Crystal  Case  Method  Remark  Result
amorphous SiO2 with 4.1 OH per nm²  reaction O-[C3H9Si]* + TaCl5 → O-TaCl4* + [C3H9Si]Cl at a full inhibitor layer of (dimethylamino)trimethylsilane (bound by SiMe3(NMe2) + H* → SiC3H9* + C2H7N; 2.8 per nm²), less one molecule per cell,, 1.45 nm² cell, gas at 10 Pa  transition-state theory on rev-vdW-DF2//r2SCAN+rVV10  not checked against measurements; one patch of a glass that a learned potential made; the slab has a lower form; with estimated vibrations  base-10 logarithm of the unimolecular rate constant from the adsorbed state in s⁻¹ at 400 °C -0.2
bare Ru(0001)  reaction [C5H7O2]* + RuCpEt(CO)2 → [C5H7O2]Ru(C5H5)Et(CO)* + CO (RuCpEt(CO)2 = dicarbonyl(cyclopentadienyl)(ethyl)ruthenium) at a full inhibitor layer of acetylacetone (enol) (bound by Hacac → C5H7O2* + ½ H2; 2.5 per nm²), less one molecule per cell,, 1.57 nm² cell, gas at 10 Pa  transition-state theory on rev-vdW-DF2//r2SCAN+rVV10  not checked against measurements; from a constrained structure, not a true saddle; with estimated vibrations  base-10 logarithm of the unimolecular rate constant from the adsorbed state in s⁻¹ at 250 °C 0.1
a-Si3N4 with 4.3 F/nm² and 4.3 NH/nm²  reaction F* + aniline → NHPh* + HF, 1.16 nm² supercell, gas pressure 10 Pa  transition-state theory on HSE06-D3(BJ)//r2SCAN+rVV10  r2SCAN+rVV10 missed its lab check on sticking probabilities; its edge-sharing tetrahedra may be unusually reactive; one patch of a glass that a learned potential made; the slab has a lower form; with estimated vibrations  base-10 logarithm of the unimolecular rate constant from the adsorbed state in s⁻¹ at 250 °C -2.8
clean (0001) surface of cobalt  reaction [C5H7O2]* + MoCl5 → Cl* + [C5H7O2]MoCl4* at a full inhibitor layer of acetylacetone (enol) (bound by Hacac → C5H7O2* + ½ H2; 2.7 per nm²), 1.47 nm² supercell, gas pressure 10 Pa  transition-state theory on rev-vdW-DF2//r2SCAN+rVV10  not checked against measurements; each molecule is taken to wait as the bound ion; from a constrained structure, not a true saddle; the adsorbed precursor is ionized, so this holds only at about one per cell; the rate leaves out the wait in a deeper state, so may be far too fast; the top may be a constrained point on the way into the layer; with estimated vibrations  base-10 logarithm of the unimolecular rate constant from the adsorbed state in s⁻¹ at 400 °C 0.5